Calculated properties

Q: What does r2SCAN+rVV10 and r2SCAN give for C₆H₁₅BrN₃NaO₃ in P31c (remark: signs depend on the cell's orientation)?
A: The d11 is -0.2 pC/N, the d15 is -3.2 pC/N, the d31 is 0.2 pC/N and the d33 is -0.1 pC/N.

Q: What does r2SCAN+U give for Sr₃Mn₂FeO₉ in P-3m1?
A: The mean onsite force constant of the strontium atoms is 94 N/m, the mean onsite force constant of the manganese atoms is 340 N/m, the mean onsite force constant of the iron atoms is 216 N/m and the mean onsite force constant of the oxygen atoms is 156 N/m.

Q: What does r2SCAN meta-GGA give for double perovskite calcium magnesium tungstate (temperature: 300 K)?
A: The cubic force at classical thermal amplitudes (% of harmonic) is 15, the percentage contribution of four-phonon processes to the scattering of heat-carrying phonons is 7 and the coherence contribution to lattice thermal conductivity in percent is 10.

Task: estimate the r2SCAN meta-GGA result for LiPr₂OsO₆ in P2₁/c.
Answer: Li a-axis RMS displacement at 298 K 0.123 Å, root-mean-square displacement of lithium atoms along b at 298 K 0.132 Å, u_rms,∥c(Li, 298 K) 0.110 Å, Pr a-axis RMS displacement at 298 K 0.077 Å, root-mean-square displacement of praseodymium atoms along b at 298 K 0.075 Å and u_rms,∥c(Pr, 298 K) 0.072 Å

Task: estimate the r2SCAN + spin-orbit coupling result for n-type carriers in GaF₂ in C2/c.
Answer: thermoelectric power (TEP) at 300 K with doping of 1e+18 per cubic centimetre -422 uV/K, thermoelectric power (TEP) at 300 K with doping of 1e+19 per cubic centimetre -230 uV/K and thermoelectric power (TEP) at 300 K with doping of 1e+20 per cubic centimetre -78 uV/K

Task: estimate the r2SCAN meta-GGA result for BaY₆Si₃B₆O₂₄F₂ in P3m1.
Answer: static k value 10

Q: What does r2SCAN meta-GGA give for Sc2GeS4 in Pnma?
A: The S a-axis RMS displacement at 298 K is 0.118 Å, the root-mean-square displacement of sulfur atoms along b at 298 K is 0.095 Å and the u_rms,∥c(S, 298 K) is 0.106 Å.

Q: What does r2SCAN meta-GGA give for SrPd2Ge2 in I4/mmm?
A: The u_rms,∥c(Sr, 298 K) is 0.094 Å, the rms vibrational amplitude of strontium in a direction perpendicular to c at 298 K is 0.096 Å, the u_rms,∥c(Pd, 298 K) is 0.096 Å, the rms vibrational amplitude of palladium in a direction perpendicular to c at 298 K is 0.126 Å, the u_rms,∥c(Ge, 298 K) is 0.104 Å and the rms vibrational amplitude of germanium in a direction perpendicular to c at 298 K is 0.104 Å.

Task: estimate the r2SCAN meta-GGA result for KAg₂SbS₄ in I-42m (remark: signs depend on the cell's orientation).
Answer: second-harmonic generation coefficient d14 -23.6 pm/V

Q: What does r2SCAN + spin-orbit coupling give for holes in Ca2Ge in Pnma (remark: The undoped crystal's own electrons and holes change the coefficient by 10 μV/K or more up to 10¹⁸ per cm³ at 600 K and up to 10¹⁹ at 900 K, and the second set's often at heavier doping and lower temperature too. Those values, of which some even have their sign reversed, hang on the gap, and on giving electrons and holes the same relaxation time. r2SCAN usually makes a gap too narrow. HSE06 gives these bands a gap of 0.74 eV)?
A: The thermoelectric power (TEP) at 300 K with doping of 1e+18 per cubic centimetre is 458 uV/K, the thermoelectric power (TEP) at 300 K with doping of 1e+19 per cubic centimetre is 264 uV/K, the thermoelectric power (TEP) at 300 K with doping of 1e+20 per cubic centimetre is 101 uV/K and the thermoelectric power (TEP) at 300 K with doping of 1e+21 per cubic centimetre is 20 uV/K.

Q: What does HSE06 + spin-orbit coupling give for positive charge carriers (holes) in CsICl₂ (cesium dichloroiodate) in R-3m?
A: The peak τ-scaled power factor σS²/τ at 300 K is 18 ×10¹⁰ W/(m K² s), the peak τ-scaled power factor σS²/τ at 600 K is 31 ×10¹⁰ W/(m K² s) and the peak τ-scaled power factor σS²/τ at 900 K is 37 ×10¹⁰ W/(m K² s).

Q: What does r2SCAN meta-GGA give for Ba3GaO4F in I4/mcm?
A: The vibrational contribution to the free energy at 50 K is 43 meV per atom, the vibrational contribution to the free energy at 100 K is 39 meV per atom, the vibrational contribution to the free energy at 200 K is 22 meV per atom, the vibrational contribution to the free energy at 298 K is -4 meV per atom, the vibrational contribution to the free energy at 600 K is -127 meV per atom and the vibrational contribution to the free energy at 1000 K is -346 meV per atom.